Relaxed structures from a DFT study of Si on C's site next to Si on C's site in SiC (P63mc)

They can include metastable forms and reference structures, such as a clean host or a free molecule. Learned potentials proposed many of the starting structures, and made any amorphous part.

A periodic cell (C198Si202), relaxed in r2SCAN:
400
Lattice="15.3893 0 0 -7.6947 13.3275 0 0 0 20.1545" pbc="T T T"
Si -1.54 7.999 0
Si 1.539 7.999 0
Si -3.077 10.664 0.001
Si 0 10.664 0.001
Si 3.076 10.664 0.001
C 1.647 2.784 1.795
C 13.742 2.784 1.795
Si 0 0.015 1.881
C 3.155 0.006 1.895
C 6.179 0.005 1.887
C 9.21 0.005 1.887
C 12.234 0.006 1.895
C 4.631 2.677 1.88
C 7.694 2.673 1.883
C 10.757 2.677 1.88
C 0 5.341 1.892
C 6.161 5.336 1.884
C 9.227 5.336 1.884
C 3.105 5.366 1.878
C 12.284 5.366 1.878
C -1.54 7.999 1.89
C 1.539 7.999 1.89
C 4.613 7.984 1.883
C 7.694 7.996 1.889
C 10.775 7.984 1.883
C 6.124 10.603 1.889
C 9.265 10.603 1.889
C -3.071 10.66 1.894
C 0 10.663 1.891
C 3.071 10.66 1.894
Si 0 2.125 2.281
Si 3.098 1.793 2.516
Si 6.165 1.783 2.516
Si 9.224 1.783 2.516
Si 12.291 1.793 2.516
Si 7.694 4.446 2.517
Si -1.583 4.498 2.51
Si 1.583 4.498 2.51
Si 4.627 4.453 2.516
Si 10.762 4.453 2.516
Si -3.086 7.118 2.518
Si 0 7.115 2.521
Si 3.085 7.118 2.518
Si 6.157 7.107 2.519
Si 9.232 7.107 2.519
Si -4.598 9.735 2.52
Si 4.598 9.735 2.52
Si -1.534 9.772 2.521
Si 1.534 9.772 2.521
Si 7.694 9.767 2.533
Si -3.03 12.443 2.522
Si 0 12.44 2.521
Si 3.029 12.443 2.522
Si -5.945 12.319 2.617
Si 5.945 12.319 2.617
Si 0 1.762 4.41
C 3.153 1.775 4.421
C 6.177 1.775 4.415
C 9.211 1.775 4.415
C 12.236 1.775 4.421
C 4.627 4.446 4.416
C 7.694 4.442 4.416
C 10.762 4.446 4.416
C -1.583 4.503 4.414
C 1.582 4.503 4.414
C -3.085 7.119 4.417
C 0 7.109 4.417
C 3.084 7.119 4.417
C 6.156 7.104 4.418
C 9.233 7.104 4.418
C -4.596 9.737 4.42
C 4.595 9.737 4.42
C -1.534 9.77 4.417
C 1.534 9.77 4.417
C 7.694 9.761 4.434
C -3.06 12.433 4.421
C 0 12.434 4.418
C 3.06 12.433 4.421
C -6.066 12.328 4.493
C 6.065 12.328 4.493
Si 4.662 2.667 5.043
Si 7.694 2.666 5.041
Si 10.726 2.667 5.043
Si 0 5.331 5.038
Si 6.161 5.331 5.042
Si 9.227 5.331 5.042
Si 3.103 5.363 5.046
Si 12.285 5.363 5.046
Si -1.539 7.995 5.04
Si 1.539 7.995 5.04
Si 4.613 7.983 5.047
Si 7.694 7.984 5.047
Si 10.775 7.983 5.047
Si -3.07 10.653 5.042
Si 0 10.659 5.041
Si 3.07 10.653 5.042
Si -1.53 13.326 5.044
Si 1.529 13.326 5.044
Si 1.744 2.781 5.138
Si 13.644 2.781 5.138
Si 6.119 10.588 5.08
Si 9.269 10.588 5.08
Si 7.694 13.05 5.107
Si -4.587 13.32 5.072
Si 4.586 13.32 5.072
C 6.158 -0.001 6.934
C 9.231 -0.001 6.934
C 4.629 2.668 6.939
C 7.694 2.665 6.933
C 10.76 2.668 6.939
C 0 5.327 6.928
C 3.087 5.334 6.939
C 6.158 5.329 6.934
C 9.231 5.329 6.934
C 12.301 5.334 6.939
C -1.539 7.993 6.93
C 1.539 7.993 6.93
C 4.617 7.989 6.937
C 7.694 7.986 6.939
C 10.772 7.989 6.937
C -3.077 10.657 6.932
C 0 10.659 6.93
C 3.076 10.657 6.932
C 3.09 0 6.951
C 12.299 0 6.951
C 1.582 2.686 7.004
C 13.807 2.686 7.004
C 6.152 10.634 6.962
C 9.237 10.634 6.962
C 7.694 13.279 6.982
Si 1.546 0.881 7.571
Si 4.625 0.892 7.573
Si 7.694 0.888 7.564
Si 10.763 0.892 7.573
Si 13.843 0.881 7.571
Si 0 3.557 7.572
Si 3.107 3.566 7.606
Si 6.162 3.554 7.568
Si 9.226 3.554 7.568
Si 12.282 3.566 7.606
Si -1.542 6.217 7.562
Si 1.542 6.217 7.562
Si 4.621 6.218 7.57
Si 7.694 6.214 7.567
Si 10.768 6.218 7.57
Si -3.078 8.88 7.563
Si 0 8.882 7.56
Si 3.078 8.88 7.563
Si 6.154 8.866 7.581
Si 9.234 8.866 7.581
Si -4.614 11.542 7.571
Si -1.538 11.548 7.561
Si 1.538 11.548 7.561
Si 4.614 11.542 7.571
Si 7.694 11.514 7.605
C 1.539 0.885 9.464
C 4.62 0.89 9.465
C 7.694 0.888 9.458
C 10.769 0.89 9.465
C 13.85 0.885 9.464
C 0 3.554 9.464
C 3.094 3.561 9.486
C 6.159 3.554 9.462
C 9.23 3.554 9.462
C 12.295 3.561 9.486
C -1.541 6.217 9.457
C 1.54 6.217 9.457
C 4.62 6.218 9.463
C 7.694 6.216 9.461
C 10.769 6.218 9.463
C -3.079 8.882 9.457
C 0 8.883 9.455
C 3.078 8.882 9.457
C 6.155 8.875 9.47
C 9.233 8.875 9.47
C -4.616 11.546 9.463
C -1.539 11.549 9.456
C 1.538 11.549 9.456
C 4.616 11.546 9.463
C 7.694 11.533 9.485
Si 1.543 2.666 10.082
Si 4.626 2.666 10.093
Si 7.694 2.664 10.083
Si 10.763 2.666 10.093
Si 13.846 2.666 10.082
Si 0 5.331 10.08
Si 3.082 5.335 10.09
Si 6.157 5.329 10.085
Si 9.232 5.329 10.085
Si 12.307 5.335 10.09
Si -1.539 7.995 10.078
Si 1.538 7.995 10.078
Si 4.616 7.992 10.085
Si 7.694 7.989 10.089
Si 10.773 7.992 10.085
Si -3.076 10.659 10.08
Si 0 10.66 10.078
Si 3.076 10.659 10.08
Si 6.152 10.652 10.091
Si 9.237 10.652 10.091
Si -4.615 13.326 10.082
Si -1.537 13.326 10.081
Si 1.537 13.326 10.081
Si 4.614 13.326 10.082
Si 7.694 13.322 10.084
C 3.08 -0.001 11.968
C 12.309 -0.001 11.968
C -1.541 2.666 11.968
C 1.54 2.666 11.968
C 4.621 2.665 11.975
C 7.694 2.664 11.97
C 10.767 2.665 11.975
C -3.079 5.335 11.973
C 0 5.333 11.966
C 3.079 5.335 11.973
C 6.156 5.331 11.971
C 9.233 5.331 11.971
C -4.615 7.995 11.971
C -1.539 7.997 11.967
C 1.538 7.997 11.967
C 4.615 7.995 11.971
C 7.694 7.993 11.974
C -6.153 10.658 11.974
C -3.075 10.66 11.966
C 0 10.661 11.967
C 3.075 10.66 11.966
C 6.152 10.658 11.974
C -7.695 13.326 11.968
C -1.537 13.326 11.968
C 1.537 13.326 11.968
Si 0 1.777 12.592
Si 3.08 1.777 12.595
Si 6.158 1.774 12.6
Si 9.231 1.774 12.6
Si 12.309 1.777 12.595
Si -1.539 4.445 12.594
Si 1.539 4.445 12.594
Si 4.617 4.443 12.6
Si 7.694 4.442 12.6
Si 10.771 4.443 12.6
Si -3.077 7.111 12.6
Si 0 7.11 12.596
Si 3.076 7.111 12.6
Si 6.154 7.107 12.601
Si 9.234 7.107 12.601
Si -4.612 9.771 12.597
Si -1.538 9.773 12.597
Si 1.537 9.773 12.597
Si 4.612 9.771 12.597
Si 7.694 9.771 12.599
Si -6.155 12.438 12.594
Si -3.075 12.437 12.594
Si 0 12.437 12.598
Si 3.074 12.437 12.594
Si 6.154 12.438 12.594
C 0 1.78 14.483
C 3.08 1.778 14.486
C 6.158 1.775 14.491
C 9.231 1.775 14.491
C 12.309 1.778 14.486
C -1.539 4.449 14.484
C 1.539 4.449 14.484
C 4.617 4.444 14.492
C 7.694 4.443 14.493
C 10.772 4.444 14.492
C -3.077 7.113 14.491
C 0 7.112 14.49
C 3.076 7.113 14.491
C 6.154 7.109 14.494
C 9.234 7.109 14.494
C -4.611 9.772 14.487
C -1.537 9.774 14.492
C 1.537 9.774 14.492
C 4.61 9.772 14.487
C 7.694 9.773 14.489
C -6.154 12.439 14.485
C -3.073 12.437 14.486
C 0 12.438 14.492
C 3.072 12.437 14.486
C 6.153 12.439 14.485
Si 0 0.001 15.1
Si 6.157 -0.001 15.114
Si 9.232 -0.001 15.114
Si -1.54 2.672 15.097
Si 1.54 2.672 15.097
Si 4.62 2.665 15.108
Si 7.694 2.665 15.114
Si 10.769 2.665 15.108
Si -3.078 5.337 15.108
Si 0 5.336 15.108
Si 3.077 5.337 15.108
Si 6.156 5.332 15.114
Si 9.233 5.332 15.114
Si -4.615 7.998 15.114
Si -1.538 7.999 15.115
Si 1.538 7.999 15.115
Si 4.615 7.998 15.114
Si 7.694 7.998 15.114
Si -6.149 10.66 15.1
Si -3.075 10.662 15.113
Si 0 10.663 15.116
Si 3.075 10.662 15.113
Si 6.149 10.66 15.1
Si -4.61 13.325 15.1
Si 4.61 13.325 15.1
C 0 0 16.988
C 6.158 0 17.002
C 9.231 0 17.002
C -1.544 2.68 16.977
C 1.544 2.68 16.977
C 4.623 2.666 16.992
C 7.694 2.667 17.001
C 10.766 2.666 16.992
C -3.08 5.341 16.992
C 0 5.338 16.995
C 3.079 5.341 16.992
C 6.157 5.334 17.001
C 9.232 5.334 17.001
C -4.616 7.999 17.001
C -1.539 8 17.004
C 1.538 8 17.004
C 4.615 7.999 17.001
C 7.694 7.999 17.001
C -6.144 10.656 16.979
C -3.076 10.663 17.003
C 0 10.663 17.006
C 3.075 10.663 17.003
C 6.144 10.656 16.979
C -4.604 13.324 16.981
C 4.604 13.324 16.981
Si 1.563 0.902 17.582
Si 4.621 0.891 17.628
Si 7.694 0.891 17.632
Si 10.768 0.891 17.628
Si 13.826 0.902 17.582
Si 0 3.561 17.611
Si 3.091 3.566 17.608
Si 6.158 3.557 17.629
Si 9.231 3.557 17.629
Si 12.298 3.566 17.608
Si -1.54 6.223 17.63
Si 1.539 6.223 17.63
Si 4.619 6.224 17.627
Si 7.694 6.223 17.632
Si 10.77 6.224 17.627
Si -3.078 8.887 17.634
Si 0 8.887 17.636
Si 3.077 8.887 17.634
Si 6.154 8.885 17.629
Si 9.235 8.885 17.629
Si 7.694 11.52 17.58
Si -4.616 11.552 17.625
Si -1.538 11.552 17.635
Si 1.538 11.552 17.635
Si 4.615 11.552 17.625
C 7.694 11.497 19.446
C 1.578 0.912 19.456
C 4.622 0.893 19.525
C 7.694 0.893 19.525
C 10.766 0.893 19.525
C 13.811 0.912 19.456
C 0 3.561 19.506
C 3.105 3.577 19.488
C 6.161 3.56 19.523
C 9.228 3.56 19.523
C 12.283 3.577 19.488
C -1.541 6.223 19.527
C 1.54 6.223 19.527
C 4.623 6.227 19.52
C 7.694 6.225 19.526
C 10.766 6.227 19.52
C -3.078 8.888 19.53
C 0 8.887 19.532
C 3.078 8.888 19.53
C 6.153 8.884 19.524
C 9.235 8.884 19.524
C -4.617 11.553 19.527
C -1.539 11.553 19.532
C 1.538 11.553 19.532
C 4.616 11.553 19.527
Si 7.694 13.313 19.883
Si 3.084 0.003 20.147
Si 12.305 0.003 20.147
Si 1.575 2.693 20.086
Si 4.624 2.674 20.142
Si 7.694 2.671 20.148
Si 10.764 2.674 20.142
Si 13.814 2.693 20.086
Si 0 5.335 20.149
Si 3.089 5.343 20.142
Si 6.158 5.336 20.148
Si 9.231 5.336 20.148
Si 12.3 5.343 20.142
Si -4.618 7.997 20.149
Si 4.618 7.997 20.149
Si -6.154 10.659 20.144
Si 6.153 10.659 20.144
Si 6.16 0.004 20.152
Si 9.228 0.004 20.152
Si 7.694 8 20.151
